Simulation summary

compound; space group; method; result
NiVSe2; P21/c, monoclinic; r2SCAN+rVV10; average vanadium spin moment with its induced spin polarisation included 1 μ_B
Ca2InMoO6; P21/c; r2SCAN+U; average molybdenum spin moment with its induced spin polarisation included 1 μ_B
SrEuH2Br2; P4mm; r2SCAN+U; average europium spin moment with its induced spin polarisation included 6.99 μ_B
CrGe2F6; C2/c, monoclinic; r2SCAN+U+rVV10; average chromium spin moment with its induced spin polarisation included 4 μ_B
EuPtGe3; I4mm, tetragonal; r2SCAN+U; average europium spin moment with its induced spin polarisation included 6.99 μ_B
TiAg4; I4/m, tetragonal; r²SCAN; average titanium spin moment with its induced spin polarisation included 1.04 μ_B
C3H5Cl3MnN2; C2/c, monoclinic; r2SCAN+rVV10; average manganese spin moment with its induced spin polarisation included 5 μ_B
TbCu(SO4)(OH)3; Pnma, orthorhombic; r2SCAN+U; average copper spin moment with its induced spin polarisation included 1 μ_B
La2Fe2Al; Cmmm, orthorhombic; r²SCAN; average iron spin moment with its induced spin polarisation included 1.95 μ_B
Ba4GdCo3O12; Cm, monoclinic; r2SCAN+U; average gadolinium spin moment with its induced spin polarisation included 7 μ_B
CuZn3W4O16; P2; r2SCAN+U; average copper spin moment with its induced spin polarisation included 1 μ_B
K4Fe2O5; P21/c, monoclinic; r²SCAN; average iron spin moment with its induced spin polarisation included 4.7 μ_B